Calculated properties

Rh5Pt (Cmmm) by DFT-HSE06 => calculated bandgap 0.00 eV